Computed values

TiRe2FeAl2 (C2/m), (100) surface by r2SCAN → surface formation energy 2.2 J m⁻²
Fe$_{2}$Co$_{4}$PdPt$_{8}$Al (P4/mmm, no. 123), (114) surface plane by r2SCAN → surface formation energy 1.8 J m⁻²
B$_{2}$AsP (P3m1, no. 156), (10$\bar{1}$0) surface plane by r2SCAN → surface formation energy 1.4 J m⁻²
Cs7Zn12InSe16 (P1), (111) surface by r2SCAN+rVV10 → surface formation energy 0.4 J m⁻²
SrRu2O4 (P21/m), (001) surface by r2SCAN → surface formation energy 0.9 J m⁻²
Cd$_{3}$GeAs$_{2}$S$_{2}$ (P$\bar{4}$m2, no. 115), (001) surface plane by r2SCAN → surface formation energy 0.6 J m⁻²
YRhO$_{3}$ (Pnma, no. 62), (021) surface plane by r2SCAN → surface formation energy 2.0 J m⁻²
Pd$_{5}$Au$_{4}$Sn (Cmmm, no. 65), (131) surface plane by r2SCAN → surface formation energy 1.3 J m⁻²
Zr$_{4}$InC$_{2}$ (P6$_{3}$/mmc, no. 194), (10$\bar{1}$0) surface plane by r2SCAN → surface formation energy 2.0 J m⁻²
Ti$_{3}$Ni$_{2}$Si$_{3}$ (Cmcm, no. 63), (001) surface plane, spin-restricted by r2SCAN → surface formation energy 2.3 J m⁻²
Si$_{5}$O(PO$_{4}$)$_{6}$ (R$\bar{3}$, no. 148), (10$\bar{1}$0) surface plane by r2SCAN+rVV10 (remark: perhaps lowered by a distortion) → surface formation energy 1.4 J m⁻²
K8Ag8Mg8HfSn7O32 (P1), (100) surface by r2SCAN+rVV10 (remark: may be polar) → surface formation energy 2.1 J m⁻²
Cu2V2O7 (P-1), (001) surface by r2SCAN+U → surface formation energy 0.7 J m⁻²
LaY$_{3}$Hf$_{2}$Ta$_{2}$N$_{10}$ (Amm2, no. 38), (011) surface plane by r2SCAN → surface formation energy 1.6 J m⁻²
Hf$_{5}$BN$_{4}$ (I4/m, no. 87), (001) surface plane by r2SCAN → surface formation energy 1.8 J m⁻²
Ba$_{2}$SiH$_{4}$ (Imm2, no. 44), (110) surface plane by r2SCAN+rVV10 (remark: perhaps lowered by a distortion) → surface formation energy 0.4 J m⁻²